Simulation summary

Within r²SCAN+rVV10, CsLiUSe3 in Cmcm is found to have a share of the equilibrium shape on its main form of face of 37 % and an elongation of the equilibrium shape of 1.19.
Within r²SCAN+U, CsCu3Co4Mn2O12 in P-1 is found to have a share of the equilibrium shape on its main form of face of 61 % and a mean surface energy of the equilibrium shape of 0.72 J/m².
K₂Zr₂W₁₃Bi₂ in P4/nmm, #129 was studied in r²SCAN+rVV10, where its share of the equilibrium shape on its main form of face equals 85 %, its flatness of the equilibrium shape equals 10.40, its elongation of the equilibrium shape equals 1 and its sphericity of the equilibrium shape equals 0.43.
Within DFT-r2SCAN, RbSc4Zr3N8 in R-3m (face: (1 0 13)) is found to have a share of the equilibrium shape on its main form of face of 61 % and an elongation of the equilibrium shape of 1.
Within DFT-r2SCAN, Bi4O9 in R-3m (remark: with most of the surface rearranged) is found to have a share of the equilibrium shape on its main form of face of 63 %, a flatness of the equilibrium shape of 1.58, an elongation of the equilibrium shape of 1 and a sphericity of the equilibrium shape of 0.88.
Within DFT-r2SCAN, ordered Zr₀.₂₅Ti₀.₇₅N in Cmmm, #65 (remark: 100% if the elements aren't told apart) is found to have a share of the equilibrium shape on its main form of face of 67 %.
Within DFT-r2SCAN, Sc₈B₈N₃Br in P3m1, #156 is found to have a share of the equilibrium shape on its main form of face of 84 % and an elongation of the equilibrium shape of 1.
Cs₂SrTi₂O₆ in I4/mmm, #139 was studied in DFT-r2SCAN, where its share of the equilibrium shape on its main form of face equals 77 %, its flatness of the equilibrium shape equals 6.06, its elongation of the equilibrium shape equals 1 and its formation energy of a 5 nm particle equals -2.865 eV per atom.
Within DFT-r2SCAN, TiRu₇O₁₆ in Immm, #71 (remark: 58% if the elements aren't told apart) is found to have a share of the equilibrium shape on its main form of face of 41 %.
Within DFT-r2SCAN, KHf₅Ta₃Sb₄S₂₄ in P312, #149 is found to have a share of the equilibrium shape on its main form of face of 76 % and an elongation of the equilibrium shape of 1.
Within DFT-r2SCAN, NaCa₂Ta₃O₁₀ in P2₁, #4 (remark: with most of the surface rearranged) is found to have a share of the equilibrium shape on its main form of face of 51 % and an elongation of the equilibrium shape of 1.
Within DFT-r2SCAN, RbHf₈N₉ in P3̄m1, #164 is found to have a share of the equilibrium shape on its main form of face of 81 % and an elongation of the equilibrium shape of 1.